Calculations on HfTiCo2Ge4 [P4mm] with MACE-MPA-0 (machine-learned potential) yield an elastic stiffness coefficient c44 of 64.03 GPa, a Voigt-Reuss-Hill Poisson ratio ν_VRH of 0.279, a longitudinal wave speed c_L in a polycrystal of 5.042 km s⁻¹, a transverse sound velocity v_t of the polycrystalline aggregate of 2.793 km s⁻¹ and a Debye characteristic temperature from elastic data of 372.9 K. Calculations on rhombohedral Nb2V3Mo2 [R-3m] with MACE-MPA-0 (machine-learned potential) yield an elastic stiffness coefficient c44 of 71.00 GPa, a Voigt-Reuss-Hill Poisson ratio ν_VRH of 0.397, a longitudinal wave speed c_L in a polycrystal of 5.947 km s⁻¹, a transverse sound velocity v_t of the polycrystalline aggregate of 2.461 km s⁻¹ and a Debye characteristic temperature from elastic data of 332.6 K. Calculations on FeNi2Al4 [I4/mmm] with MACE-MPA-0 (machine-learned potential) yield an elastic stiffness coefficient c44 of 102.6 GPa, a Voigt-Reuss-Hill Poisson ratio ν_VRH of 0.263, a longitudinal wave speed c_L in a polycrystal of 6.974 km s⁻¹, a transverse sound velocity v_t of the polycrystalline aggregate of 3.956 km s⁻¹ and a Debye characteristic temperature from elastic data of 553.2 K. Calculations on trigonal Co5Cu4Ge2Sb [P3m1] with PET-OMat-S (machine-learned potential) yield an elastic stiffness coefficient c44 of 29.63 GPa, a Voigt-Reuss-Hill Poisson ratio ν_VRH of 0.417, a longitudinal wave speed c_L in a polycrystal of 4.418 km s⁻¹, a transverse sound velocity v_t of the polycrystalline aggregate of 1.664 km s⁻¹ and a Debye characteristic temperature from elastic data of 242.0 K. Calculations on trigonal TiNb3Co8 [P3m1] with PET-OMat-S (machine-learned potential) yield an elastic stiffness coefficient c44 of 69.11 GPa, a Voigt-Reuss-Hill Poisson ratio ν_VRH of 0.297, a longitudinal wave speed c_L in a polycrystal of 5.978 km s⁻¹, a transverse sound velocity v_t of the polycrystalline aggregate of 3.215 km s⁻¹ and a Debye characteristic temperature from elastic data of 459.8 K. Calculations on rhombohedral C6H18B3Cl6N3Ge3 [R3c] with SevenNet-0+D3(BJ) (machine-learned potential) yield an elastic stiffness coefficient c44 of 5.90 GPa and a Voigt-Reuss-Hill Poisson ratio ν_VRH of 0.277. Calculations on Eu2Au4GaGe3 [P-4m2] with MACE-MPA-0 (machine-learned potential) yield an elastic stiffness coefficient c44 of 24.29 GPa, a Voigt-Reuss-Hill Poisson ratio ν_VRH of 0.376, a longitudinal wave speed c_L in a polycrystal of 3.152 km s⁻¹, a transverse sound velocity v_t of the polycrystalline aggregate of 1.406 km s⁻¹ and a Debye characteristic temperature from elastic data of 169.5 K. Calculations on trigonal Sc2Hf3N4 [P-3m1] with PET-OMat-S (machine-learned potential) yield an elastic stiffness coefficient c44 of 108.6 GPa, a Voigt-Reuss-Hill Poisson ratio ν_VRH of 0.234, a longitudinal wave speed c_L in a polycrystal of 6.052 km s⁻¹, a transverse sound velocity v_t of the polycrystalline aggregate of 3.568 km s⁻¹ and a Debye characteristic temperature from elastic data of 501.9 K. With GGA-PBEsol, we obtain for cubic ScPdNiGa [F-43m] an elastic stiffness coefficient c44 of 57.20 GPa, a Voigt-Reuss-Hill Poisson ratio ν_VRH of 0.381, a longitudinal wave speed c_L in a polycrystal of 4.956 km s⁻¹, a transverse sound velocity v_t of the polycrystalline aggregate of 2.170 km s⁻¹ and a Debye characteristic temperature from elastic data of 299.1 K. With SevenNet-l3i5 (machine-learned potential), we obtain for tetragonal Sr6SnSiO2 [P4/mmm] (on the lattice of Ca6SnSiO2) an elastic stiffness coefficient c44 of 36.82 GPa, a Voigt-Reuss-Hill Poisson ratio ν_VRH of 0.348, a longitudinal wave speed c_L in a polycrystal of 5.929 km s⁻¹, a transverse sound velocity v_t of the polycrystalline aggregate of 2.861 km s⁻¹ and a Debye characteristic temperature from elastic data of 342.2 K. With HSE, we obtain for trigonal K2PdNiH6 [P-3m1] an elastic stiffness coefficient c44 of 5.32 GPa and a Voigt-Reuss-Hill Poisson ratio ν_VRH of 0.286. With r²SCAN, we obtain for K2TaRuO6 [Fm-3m] (remark: not the ground state) an elastic stiffness coefficient c44 of 100.2 GPa, a highest spin moment of any atom of 1.858 μB, a Voigt-Reuss-Hill Poisson ratio ν_VRH of 0.239, a longitudinal wave speed c_L in a polycrystal of 7.651 km s⁻¹, a transverse sound velocity v_t of the polycrystalline aggregate of 4.482 km s⁻¹ and a Debye characteristic temperature from elastic data of 641.4 K. With PET-OMat-S (machine-learned potential), we obtain for Ca3Ag2Ga [P4/mmm] an elastic stiffness coefficient c44 of 23.99 GPa and a Voigt-Reuss-Hill Poisson ratio ν_VRH of 0.271. With MACE-MPA-0 (machine-learned potential), we obtain for trigonal PtAl5 [P-3m1] an elastic stiffness coefficient c44 of 33.12 GPa, a Voigt-Reuss-Hill Poisson ratio ν_VRH of 0.365, a longitudinal wave speed c_L in a polycrystal of 4.769 km s⁻¹, a transverse sound velocity v_t of the polycrystalline aggregate of 2.196 km s⁻¹ and a Debye characteristic temperature from elastic data of 291.1 K. Calculations on tetragonal Zr5NbSi4 [P4/m] with PET-OMAD-S (machine-learned potential) yield an elastic stiffness coefficient c44 of 90.48 GPa, a Voigt-Reuss-Hill Poisson ratio ν_VRH of 0.252, a longitudinal wave speed c_L in a polycrystal of 6.112 km s⁻¹, a transverse sound velocity v_t of the polycrystalline aggregate of 3.517 km s⁻¹ and a Debye characteristic temperature from elastic data of 445.6 K. Calculations on trigonal BaFeRhO6 [P312] (at 1.5 GPa) with CHGNet 0.3.0 (machine-learned potential) yield an elastic stiffness coefficient c44 of 29.68 GPa, a Voigt-Reuss-Hill Poisson ratio ν_VRH of 0.351, a longitudinal wave speed c_L in a polycrystal of 4.664 km s⁻¹, a transverse sound velocity v_t of the polycrystalline aggregate of 2.232 km s⁻¹ and a Debye characteristic temperature from elastic data of 306.0 K. With PET-OMAD-S (machine-learned potential), we obtain for rhombohedral Ta5Ge2C3 [R-3m] an elastic stiffness coefficient c44 of 166.5 GPa, a Voigt-Reuss-Hill Poisson ratio ν_VRH of 0.292, a longitudinal wave speed c_L in a polycrystal of 5.088 km s⁻¹, a transverse sound velocity v_t of the polycrystalline aggregate of 2.759 km s⁻¹ and a Debye characteristic temperature from elastic data of 386.9 K. Calculations on rhombohedral LiLaO2 [R-3m] with MACE-MPA-0+D3(BJ) (machine-learned potential) (remark: doubtful: the cell is unstable against strain in DFT) yield an elastic stiffness coefficient c44 of 27.57 GPa, a Voigt-Reuss-Hill Poisson ratio ν_VRH of 0.350, a longitudinal wave speed c_L in a polycrystal of 4.425 km s⁻¹, a transverse sound velocity v_t of the polycrystalline aggregate of 2.124 km s⁻¹ and a Debye characteristic temperature from elastic data of 295.1 K. Calculations on tetragonal ordered Sc0.8Ga0.2N [I-4m2] with PET-OMAD-S+D3(BJ) (machine-learned potential) yield an elastic stiffness coefficient c44 of 58.68 GPa, a Voigt-Reuss-Hill Poisson ratio ν_VRH of 0.370, a longitudinal wave speed c_L in a polycrystal of 7.289 km s⁻¹, a transverse sound velocity v_t of the polycrystalline aggregate of 3.316 km s⁻¹ and a Debye characteristic temperature from elastic data of 469.6 K. Calculations on rhombohedral Mg2Cd2S3Se [R3m] with PET-OMAD-S (machine-learned potential) yield an elastic stiffness coefficient c44 of 13.54 GPa, a Voigt-Reuss-Hill Poisson ratio ν_VRH of 0.372, a longitudinal wave speed c_L in a polycrystal of 4.456 km s⁻¹, a transverse sound velocity v_t of the polycrystalline aggregate of 2.013 km s⁻¹ and a Debye characteristic temperature from elastic data of 232.7 K. Calculations on trigonal CoAu4Cu3 [P3m1] with PET-OMat-S (machine-learned potential) yield an elastic stiffness coefficient c44 of 21.51 GPa, a Voigt-Reuss-Hill Poisson ratio ν_VRH of 0.419, a longitudinal wave speed c_L in a polycrystal of 3.451 km s⁻¹, a transverse sound velocity v_t of the polycrystalline aggregate of 1.291 km s⁻¹ and a Debye characteristic temperature from elastic data of 176.4 K. As measured, SnO2 (cassiterite, P42/mnm) has a longitudinal speed of sound of 6.95 km/s and a transverse speed of sound of 3.4 km/s. As measured, SnO2 (rutile, P42/mnm) has a Poisson's ratio of 0.294 (298 K, Hill average from single-crystal constants, ultrasonic pulse) and a Debye temperature of 563 K. Calculations on tetragonal SnO2 [I-42d] with MACE-MPA-0 (machine-learned potential) yield an elastic stiffness coefficient c44 of 9.93 GPa, a Voigt-Reuss-Hill Poisson ratio ν_VRH of 0.316, a longitudinal wave speed c_L in a polycrystal of 3.084 km s⁻¹, a transverse sound velocity v_t of the polycrystalline aggregate of 1.601 km s⁻¹ and a Debye characteristic temperature from elastic data of 187.8 K. With r²SCAN, we obtain for cubic Ba4As2S [Fd-3m] an elastic stiffness coefficient c44 of 9.72 GPa, a Voigt-Reuss-Hill Poisson ratio ν_VRH of 0.389, a longitudinal wave speed c_L in a polycrystal of 3.064 km s⁻¹, a transverse sound velocity v_t of the polycrystalline aggregate of 1.307 km s⁻¹ and a Debye characteristic temperature from elastic data of 124.3 K. Calculations on Hf3CoNi2Si3 [P3m1] with SevenNet-0 (machine-learned potential) yield an elastic stiffness coefficient c44 of 54.57 GPa, a Voigt-Reuss-Hill Poisson ratio ν_VRH of 0.396, a longitudinal wave speed c_L in a polycrystal of 4.695 km s⁻¹, a transverse sound velocity v_t of the polycrystalline aggregate of 1.946 km s⁻¹ and a Debye characteristic temperature from elastic data of 258.6 K. Calculations on hexagonal Hf2N2Se [P63/mmc] with PET-OMat-S (machine-learned potential) yield an elastic stiffness coefficient c44 of 80.47 GPa, a Voigt-Reuss-Hill Poisson ratio ν_VRH of 0.299, a longitudinal wave speed c_L in a polycrystal of 5.076 km s⁻¹, a transverse sound velocity v_t of the polycrystalline aggregate of 2.718 km s⁻¹ and a Debye characteristic temperature from elastic data of 366.1 K. Calculations on Ru5Pd2Si2Ge2 [P3m1] with PET-OMat-S (machine-learned potential) yield an elastic stiffness coefficient c44 of 19.96 GPa, a Voigt-Reuss-Hill Poisson ratio ν_VRH of 0.414, a longitudinal wave speed c_L in a polycrystal of 4.899 km s⁻¹, a transverse sound velocity v_t of the polycrystalline aggregate of 1.880 km s⁻¹ and a Debye characteristic temperature from elastic data of 257.5 K. With MACE-MPA-0 (machine-learned potential), we obtain for tau-MnAl [P4/mmm] (remark: doubtful: it relaxed to a cell whose proportions differ from the given one's by over 8%) an elastic stiffness coefficient c44 of 122.1 GPa, a Voigt-Reuss-Hill Poisson ratio ν_VRH of 0.268, a longitudinal wave speed c_L in a polycrystal of 7.045 km s⁻¹, a transverse sound velocity v_t of the polycrystalline aggregate of 3.963 km s⁻¹ and a Debye characteristic temperature from elastic data of 553.5 K. With SevenNet-l3i5 (machine-learned potential), we obtain for rhombohedral Rb2CaSe2O8 [R-3m] (on the lattice of Rb2PbSe2O8) an elastic stiffness coefficient c44 of 10.38 GPa, a Voigt-Reuss-Hill Poisson ratio ν_VRH of 0.297, a longitudinal wave speed c_L in a polycrystal of 3.286 km s⁻¹, a transverse sound velocity v_t of the polycrystalline aggregate of 1.765 km s⁻¹ and a Debye characteristic temperature from elastic data of 226.5 K. With PET-OMat-S (machine-learned potential), we obtain for tetragonal Sc5RuAg4 [P4/mmm] an elastic stiffness coefficient c44 of 43.94 GPa, a Voigt-Reuss-Hill Poisson ratio ν_VRH of 0.327, a longitudinal wave speed c_L in a polycrystal of 4.548 km s⁻¹, a transverse sound velocity v_t of the polycrystalline aggregate of 2.308 km s⁻¹ and a Debye characteristic temperature from elastic data of 286.1 K. With PET-OMAD-S (machine-learned potential), we obtain for tetragonal Mg4Ag3 [I4/mmm] an elastic stiffness coefficient c44 of 49.92 GPa, a Voigt-Reuss-Hill Poisson ratio ν_VRH of 0.321, a longitudinal wave speed c_L in a polycrystal of 4.088 km s⁻¹, a transverse sound velocity v_t of the polycrystalline aggregate of 2.100 km s⁻¹ and a Debye characteristic temperature from elastic data of 265.8 K. Calculations on hexagonal Y3FeGa5 [P-62m] with SevenNet-l3i5 (machine-learned potential) yield an elastic stiffness coefficient c44 of 37.72 GPa, a Voigt-Reuss-Hill Poisson ratio ν_VRH of 0.328, a longitudinal wave speed c_L in a polycrystal of 4.230 km s⁻¹, a transverse sound velocity v_t of the polycrystalline aggregate of 2.139 km s⁻¹ and a Debye characteristic temperature from elastic data of 264.7 K. Calculations on Hf2CrPt [P4/mmm] with SevenNet-0 (machine-learned potential) (remark: doubtful: it relaxed to a cell whose proportions differ from the given one's by over 8%) yield an elastic stiffness coefficient c44 of 47.95 GPa, a Voigt-Reuss-Hill Poisson ratio ν_VRH of 0.393, a longitudinal wave speed c_L in a polycrystal of 3.970 km s⁻¹, a transverse sound velocity v_t of the polycrystalline aggregate of 1.670 km s⁻¹ and a Debye characteristic temperature from elastic data of 216.7 K.